With optB88-vdW, we obtain for PbAs2Te4 (space group #166) a calculated direct gap Eg,dir of 0.354 eV. With HSE06 hybrid DFT, we obtain for In4Ga2P3As3 (space group P3m1) (at 3 GPa) a calculated direct gap Eg,dir of 0.969 eV. Calculations on BaSe2S (space group #113) with HISS yield a calculated direct gap Eg,dir of 2.474 eV, a hole conductivity effective mass (directional harmonic mean) of 1.013 m_e, a G_Hill of 19.42 GPa, a polycrystalline Young's modulus (Hill) of 48.90 GPa, an elastic constant C11 of 53.15 GPa and an elastic constant C12 of 33.21 GPa. With r2SCAN+D3(BJ), we obtain for In3AlS6 (indium aluminum sulfide) (space group #8) a calculated direct gap Eg,dir of 1.292 eV. With r2SCAN meta-GGA, we obtain for Ba2Ag2SeTeF2 (space group #99) a calculated direct gap Eg,dir of 1.798 eV. Calculations on ScAlN2 (scandium aluminum nitride) (space group #160) (+3% isotropic strain within the (0001) plane) with WC yield a calculated direct gap Eg,dir of 2.940 eV. Calculations on SnZnSe2 (tin zinc selenide) (space group #160) (pressurized to 4 GPa) with r2SCAN0 yield a calculated direct gap Eg,dir of 1.633 eV. With r2SCAN0, we obtain for Sc2GaAl2N5 (scandium gallium aluminum nitride) (space group #166) a calculated direct gap Eg,dir of 3.739 eV. With DD-RSH-CAM, we obtain for orthorhombic perovskite potassium niobate a calculated direct gap Eg,dir of 5.426 eV. With DFT-LDA, we obtain for BaHfSb2O8 (space group C2/m) (on the lattice of BaHfAs2O8) a calculated direct gap Eg,dir of 2.335 eV. With GW (G0W0 from r2SCAN), we obtain for LiSn2I5 (lithium tin iodide) (space group #5) a calculated direct gap Eg,dir of 2.076 eV. With HSEsol, we obtain for CsK2ScP2O8 (space group #164) (ε_[11-20] = -2.4%, uniaxial) a calculated direct gap Eg,dir of 6.530 eV, a strain energy Es of 3.559 meV/atom and a uniaxial normal stress (compression negative) of -3.244 GPa. Calculations on LaAuSe2 (lanthanum gold selenide) (space group #12) (-3% (001) biaxial strain, out-of-plane dimension fixed) with optB86b-vdW yield a calculated direct gap Eg,dir of 1.156 eV. With LDA (VWN), we obtain for CsMg4As3 (space group P4/mmm) a calculated direct gap Eg,dir of 1.246 eV. Calculations on CuPF6 (copper(I) hexafluorophosphate) (space group #225) with HSE06 hybrid DFT yield a calculated direct gap Eg,dir of 3.335 eV. With HSE06 hybrid DFT, we obtain for Ba3Ti2O7 (barium titanium oxide) (space group #42) a calculated direct gap Eg,dir of 4.026 eV. With HSE06 hybrid DFT, we obtain for RbAlAsH (space group #156) a calculated direct gap Eg,dir of 2.857 eV. Calculations on Ag2TeI6 (space group #162) with DD-RSH-CAM yield a calculated direct gap Eg,dir of 2.576 eV. With PBE0, we obtain for BeZnS2 (beryllium zinc sulfide) (space group #115) (+3% isotropic strain within the (001) plane) a calculated direct gap Eg,dir of 4.862 eV. Calculations on AlB2N3 (space group Cm) (-1% biaxial strain in the (001) plane) with PBEsol0 yield a calculated direct gap Eg,dir of 5.293 eV. With HSE06 hybrid DFT, we obtain for Ca2MgNP (space group #123) a calculated direct gap Eg,dir of 0.326 eV. With v2-sregTM, we obtain for Ga3P2As (space group I-4m2) a calculated direct gap Eg,dir of 1.601 eV. With r2SCAN0, we obtain for CuAuZnGeS4 (space group I-4) a calculated direct gap Eg,dir of 2.575 eV. With GW (G0W0 from HSE06), we obtain for SrS3 (strontium trisulfide) (space group #113) a calculated direct gap Eg,dir of 3.374 eV.